First-principles data

At the a collision-limit estimate on r2SCAN-D4//PBE0-D3(BJ) level, the gas-phase reaction Bi(NMe2) → Bi + NMe2 (remark: not checked against measurements; a ground state's spin is unsure) shows a log10 of an upper bound on the high-pressure rate constant in s⁻¹ (200 °C) of 1.5, a log10 of an upper bound on the high-pressure rate constant in s⁻¹ (300 °C) of 4.0 and a log10 of an upper bound on the high-pressure rate constant in s⁻¹ (400 °C) of 5.7. At the transition-state theory on r2SCAN+rVV10 level, the reaction MoOF4 → MoOF3* + F* on clean Ru(0001) surface (1.01 nm² supercell, gas pressure 10 Pa) (remark: this method missed its lab check on sticking probabilities; a higher saddle may lie on the way; the adsorbed molecule has a nearly broken bond; the product can fall back, so it assumes a further step that takes 1 s) shows a log10 of the net rate per site in s⁻¹, ignoring competing reactions (150 °C) of 2.5, a log10 of the net rate per site in s⁻¹, ignoring competing reactions (250 °C) of 2.2, a log10 of the net rate per site in s⁻¹, ignoring competing reactions (350 °C) of 1.9 and a log10 of the net rate per site in s⁻¹, ignoring competing reactions (450 °C) of 1.7. At the HSE06 (relaxed in HSE06) level, a single water molecule incorporated molecularly or as two hydroxyl groups in amorphous InGaZnO4 with a low density of 5.53 g cm⁻³ (at a site beside a void where it rests at charge 0 as two hydroxyls, with O bonded to In at 2.14 Å, In at 2.21 Å, In at 2.26 Å, and O bonded to In at 2.14 Å, In at 2.20 Å) (remark: a learned potential made the glass; not checked against measurements, and a related check on crystals missed; one site in one model; includes a lasting rearrangement of the glass) shows an energy as two hydroxyls less that as the whole molecule of -0.58 eV. According to scalar-relativistic LDA, an isolated pair of neutral Rh and Pt atoms (lowest electronic state found, classical scattering by the repulsive part of the potential, by centre-of-mass energy) (remark: not checked against measurements) has a momentum-transfer cross section (at 100 eV) of 5.01 Å², a momentum-transfer cross section (at 300 eV) of 3.38 Å², a momentum-transfer cross section (at 1000 eV) of 2.02 Å² and a momentum-transfer cross section (at 3000 eV) of 1.15 Å². At the rev-vdW-DF2 level, an adlayer of AlCl on Al/Co-terminated CoAl(110) (0.91 nm² cell) (remark: lies above a mixture of thinner and denser layers in rev-vdW-DF2) shows a work function (2.2 per nm²) of 5.62 eV, a mean Bader charge per adsorbate (2.2 per nm²) of 0.73 e, a work function (3.3 per nm²) of 5.80 eV, a mean Bader charge per adsorbate (3.3 per nm²) of 0.74 e, a work function (4.4 per nm²) of 5.86 eV and a mean Bader charge per adsorbate (4.4 per nm²) of 0.83 e. At the r2SCAN+rVV10 level, single Pb atom on freestanding pristine monolayer 1T-HfS2 (remark: this method missed its lab check; may not be converged) shows an energy relative to the free atom (at the transition state for passing through) of 3.17 eV and an energy relative to bulk Pb (at the transition state for passing through) of 6.27 eV. According to transition-state theory on r2SCAN+rVV10, the reaction Si-C + NH3 → Si-NH2 + H-C of one molecule with one Si-C bond in Si42C10O64 model of amorphous silicon oxycarbide containing 9 at.% carbon and no hydrogen (for one 1.94 Å bond picked to give a low-energy transition state, where C bonded to 4 Si (at 106°, 110° and 114° to the bond) is displaced from Si bonded to 3 O and 1 C) (remark: not checked against measurements; the glass is a bond-switching model; no tunnelling or back reaction) has a log10 of the prefactor in s⁻¹ (including the zero-point term, 900 °C) of 12.6. At the ωB97X-D3(BJ) level, gaseous AlMe2F⁺ (doublet, cation of: fluorodimethylaluminium) shows a Hirshfeld charge on the Al atom of 0.85 e, a least positive Hirshfeld charge on one methyl ligand of 0.07 e, a most positive Hirshfeld charge on one methyl ligand of 0.33 e, a Hirshfeld charge on the F atom of -0.24 e, a Hirshfeld spin population on the Al atom of 0.12 and a lowest Hirshfeld spin population on one methyl ligand of 0.17. According to rev-vdW-DF2, the reaction MoOCl4(g) + 3 SiH4(g) → Mo(s) + 2 SiCl2(g) + SiH3OH(g) + 4 H2(g) (remark: this method missed its lab check, putting depositions too far uphill) has an electronic reaction energy of -0.24 eV, a reaction free energy with each gas at 1 bar (200 °C) of -2.32 eV, a reaction free energy with each gas at 1 bar (300 °C) of -2.73 eV and a reaction free energy with each gas at 1 bar (400 °C) of -3.15 eV. At the r2SCAN+rVV10 level, a freestanding anatase-phase (I41/amd) TiO2 nanosheet with (001) faces and 6 cation layers (2×2 cell, with 1 × (O replaced by 2 F) on each face per 57 Å² cell) (remark: not checked against measurements) shows a spacing between cation layers 1 and 2 (counted from the surface, mean of both faces) of 2.344 Å, a spacing between cation layers 2 and 3 (counted from the surface, mean of both faces) of 2.388 Å and a spacing between cation layers 3 and 4 (counted from the surface, mean of both faces) of 2.381 Å. According to LDA on r2SCAN geometries, the (110) antiphase boundary in cubic GaAs [F-43m] (laterally shifted from the ideal geometry, p = 2×10²⁰ cm⁻³) (remark: not checked against measurements) has a fault energy of 413 mJ/m². According to ωB97M-V/SMD//B3LYP-D4 with no outer waters, the aqueous [CoF2(OH)(H2O)3] complex (singlet state, octahedral geometry) (remark: a closed shell was kept, though an open one is lower) has a lowest Wiberg bond order from Co to F of 0.37, a highest Wiberg bond order from Co to F of 0.38, a Wiberg bond order from Co to hydroxide of 0.58, a lowest Wiberg bond order from Co to water of 0.23 and a highest Wiberg bond order from Co to water of 0.32. At the HSE06 level, the Sn vacancy in tetragonal rutile SnO2 (-1 charge state, S = 1/2, symmetry close to C1) (remark: the state is in doubt) shows a net spin on all the O atoms of 1.00 electrons and a net spin on all the Sn atoms of -0.01 electrons. According to rev-vdW-DF2, Al(N(CH3)2)2(EtCp) adsorbed on Al-terminated RuAl(100) has a zero-point energy change on adsorption of -0.02 eV, a net Bader charge on the adsorbate of -1.92 e, a work function change on adsorption (one adsorbate per 1.61 nm²) of -0.48 eV and a highest harmonic wavenumber of the adsorbate of 3071 cm-1. At the HSE06-D3(BJ)//r2SCAN+rVV10 level, the reaction C5H7O2* + H2O → Hacac + OH* at a full inhibitor layer of acetylacetone (enol) (bound by Hacac + NH2* → C5H7O2* + NH3; 3.4 per nm²) on a-Si3N4 with 4.3 NH2/nm² and 4.3 NH/nm² (A = 1.16 nm² per cell) (remark: r2SCAN+rVV10 missed its lab check on layers' densities and losses; its edge-sharing tetrahedra may be unusually reactive; one patch of a glass that a learned potential made; the slab has a lower form) shows a reaction energy (from the separated reactants to the adsorbed products) of -0.81 eV, a reaction energy (from the separated reactants to the separated products) of -0.24 eV and a desorption energy of the gaseous product of 0.57 eV. According to r2SCAN-D4//ωB97X-D3(BJ), H⁻ production by DEA to gas-phase Si2H5Cl with SiH2ClSiH2 as the neutral fragment (parent molecule: chlorodisilane) (remark: not checked against measurements) has a thermochemical threshold energy at 0 K of 2.89 eV. According to ωB97X-D3(BJ), the reaction of AlH(CH3)2 with HI to form AlH(CH3)I and CH4 in the gas phase has a Al-C distance (reacting bond in the first reactant) of 1.95 Å, a Al-C Mayer bond order (reacting bond in the first reactant) of 1.06, a Hirshfeld charge on the Al in the first reactant of 0.55 e, a H-I distance (reacting bond in the second reactant) of 1.61 Å and a H-I Mayer bond order (reacting bond in the second reactant) of 0.99. At the RPBE level, diffusion of the Si vacancy along the metastable form of the coincidence interface of Si-terminated NiSi2(111) with N-terminated TiN(111) (7:12 lattice match, 10.9° rotation, strains of -2.8% and -2.8% in TiN) (remark: the same calculation in r2SCAN missed its lab check; an idealized interface; the clean interface may be only metastable) shows a migration barrier (along [-101]) of 1.60 eV, a migration barrier (along [1-21]) of 1.60 eV, a migration barrier in the easiest direction minus the bulk's of 0.40 eV and a migration barrier in the easiest direction minus the bulk's, plus the segregation energy of 0.16 eV. At the HSE06 level, a-In-Ga-Zn-O (In:Ga:Zn = 10:1:1) containing an O_i defect (peroxide site, bond lengths at q = 0: O(1)–Ga 1.87 Å, O(1)–In 2.24 Å, O(2)–In 2.21 and 2.30 Å) (remark: a learned potential made the glass; not checked against measurements, and a related check on crystals missed; a single hole may be bound too weakly; one site in one model) shows an effective correlation energy U of -1.45 eV. According to ωB97M-V//r2SCAN+rVV10, atomic H adsorbed on Si(111), with one Cl on each top Si atom (at an adsorbate coverage of 0.87 per square nanometre) (remark: not checked against measurements; at best metastable, as a reacted form is lower in r2SCAN+rVV10; a bond of the surface opens) has an adsorption energy (negative if bound) of -0.44 eV and an adsorption energy (against half a free H2 molecule) of 1.92 eV. At the r²SCAN level, Ga-doped wurtzite Al0.75Sc0.25N with Ga on 16.7% of cation sites ((0001) film, biaxial strain ε = 0%, one quasi-random cation arrangement in an Al28Sc12Ga8N48 cell) (remark: the same calculation in r2SCAN+rVV10 missed its lab check) shows an optical permittivity perpendicular to c of 4.96 and an optical permittivity along c of 5.16. At the ωB97M-V//ωB97X-D3(BJ) level, the gas-phase dissociation Si(OSiH3)⁻ → Si⁻ + SiH3O (remark: not checked against measurements) shows a dissociation energy at 0 K of 4.61 eV. At the optB88-vdW//rev-vdW-DF2 level, CH2NH2 adsorbed on Ni/Si-terminated NiSi(010) (axes b < a < c) (remark: the same calculation in rev-vdW-DF2 missed its lab check) shows a formation energy (against CH4(g), NH3(g) and H2(g)) of -0.31 eV. At the scalar-relativistic Hartree-Fock level, an isolated system of one neutral aluminum atom and one neutral platinum atom (lowest state found, impact parameter b = 0, vs. Ecm) (remark: not checked against measurements) shows a distance of closest approach (at 300 eV) of 0.798 Å, a distance of closest approach (at 1000 eV) of 0.564 Å and a distance of closest approach (at 3000 eV) of 0.393 Å.